DFT results

Task: estimate the DFT (r2SCAN) result for N6ScZr5 (C2/m) (species: N2).
Answer: energy to give off N2 7.34 eV per molecule and mass that the first step gives off as N2 4.8 %

Task: estimate the DFT (r2SCAN) result for CaMnC (P42/nnm).
Answer: bulk modulus 71 GPa

Q: What does r²SCAN+rVV10 give for the S3Sr2Zn(111) surface (Pnma)?
A: The surface energy is 0.79 J/m2.

Task: estimate the r²SCAN0 result for F6HfK2 (P-3m1).
Answer: energy of formation -3.77 eV/atom

Q: What does DFT-PBEsol give for CaF2-type NiSi2?
A: The bulk modulus is 160 GPa.

Q: What does DFT (r2SCAN) give for YPd2Si2 (I4/mmm)?
A: The energy of formation is -0.98 eV/atom.

Task: estimate the HSE06+D3 result for C6H5ON2Cl (P21/c).
Answer: theoretical least direct gap 5.01 eV, density 1.59 g/cm³ and energy above competing phases 270 meV/atom

Q: What does r²SCAN's bands fitted to HSE06's (with spin-orbit coupling) give for columbite-type MgV2O6 (Pbcn)?
A: The band gap of the bands used, in HSE06 with spin-orbit coupling is 3.56 eV.